rock salt mercury telluride, cell and coordinates from the r²SCAN meta-GGA; GGA-PBEsol (remark: without dispersion, so weakly bound layers or chains may lie too far apart; the lattice has imaginary phonons at 295 K in one or more functionals); average Fermi velocity 9.31 ×10⁵ m/s
rock salt lutetium monotelluride, cell and coordinates from the r²SCAN meta-GGA; HSE06 hybrid DFT (remark: without dispersion, so weakly bound layers or chains may lie too far apart; the lattice has imaginary phonons at 295 K in one or more functionals); average Fermi velocity 9.77 ×10⁵ m/s
Ni3Lu2Si5 (#72), crystal structure from r2SCAN, cell edges c, a, b in order of increasing length; HSE06 hybrid DFT; average Fermi velocity 6.68 ×10⁵ m/s
CdCu2Zr (#225), cell and coordinates from the r²SCAN meta-GGA; r²SCAN with spin–orbit coupling; average Fermi velocity 6.03 ×10⁵ m/s
hcp cesium, cell and coordinates from the r²SCAN meta-GGA; r2SCAN meta-GGA; average Fermi velocity 6.28 ×10⁵ m/s
Hf5CuPb3 (P63/mcm), r2SCAN structure; HSE06 hybrid DFT; average Fermi velocity 3.79 ×10⁵ m/s
CsCl-type LuPd (Pm-3m), r2SCAN structure; HSE06 hybrid DFT; average Fermi velocity 9.98 ×10⁵ m/s
Ga3Pt2 (#164), cell and coordinates from the r²SCAN meta-GGA; HSE06 hybrid DFT; average Fermi velocity 11.4 ×10⁵ m/s
Sn2NiLa (#63), r2SCAN-optimized geometry with lattice parameters a < c < b; r²SCAN with spin–orbit coupling; average Fermi velocity 5.84 ×10⁵ m/s
Ba3Al5 (P63/mmc), r2SCAN structure; HSE06 hybrid DFT; average Fermi velocity 4.87 ×10⁵ m/s
PbNbS2 (P63/mmc), r2SCAN structure; LAK; average Fermi velocity 9.23 ×10⁵ m/s
barium monosilicide (BaSi) (#63), crystal structure from r2SCAN, cell edges c, a, b in order of increasing length; r²SCAN with spin–orbit coupling; average Fermi velocity 4.41 ×10⁵ m/s
nickel nitride (Ni3N) (#182), cell and coordinates from the r²SCAN meta-GGA; LAK; average Fermi velocity 2.79 ×10⁵ m/s
GaLa3 (#221), cell and coordinates from the r²SCAN meta-GGA; r2SCAN meta-GGA (remark: the lattice has imaginary phonons at 295 K in one or more functionals); average Fermi velocity 4.04 ×10⁵ m/s
SnPdCa (#62), crystal structure from r2SCAN, cell edges b, a, c in order of increasing length; GGA-PBEsol; average Fermi velocity 5.75 ×10⁵ m/s
calcium nickel nitride (CaNiN) (#131), cell and coordinates from the r²SCAN meta-GGA; HSE06 hybrid DFT; average Fermi velocity 5.86 ×10⁵ m/s
CdY2Ge2 (#127), cell and coordinates from the r²SCAN meta-GGA; r²SCAN with spin–orbit coupling; average Fermi velocity 5.37 ×10⁵ m/s
AlBaGe (#187), cell and coordinates from the r²SCAN meta-GGA; GGA-PBEsol (remark: the lattice has imaginary phonons at 295 K in one or more functionals); average Fermi velocity 5.00 ×10⁵ m/s
LuHCl (R-3m), r2SCAN structure; r²SCAN with spin–orbit coupling (remark: without dispersion, so weakly bound layers or chains may lie too far apart); average Fermi velocity 3.76 ×10⁵ m/s
Mg4BaGe3 (#123), cell and coordinates from the r²SCAN meta-GGA; r2SCAN meta-GGA (remark: its Fermi surface is small, so slight doping could change this greatly); average Fermi velocity 4.02 ×10⁵ m/s
Cd2PdSr (#63), r2SCAN-optimized geometry with lattice parameters a < c < b; LAK; average Fermi velocity 6.62 ×10⁵ m/s
CrSi2-type Sn2Hf, cell and coordinates from the r²SCAN meta-GGA; LAK; average Fermi velocity 7.61 ×10⁵ m/s
Pt4La3 (#148), cell and coordinates from the r²SCAN meta-GGA; r2SCAN meta-GGA; average Fermi velocity 3.72 ×10⁵ m/s
LaPt2B (P6222), r2SCAN structure; LAK; average Fermi velocity 4.56 ×10⁵ m/s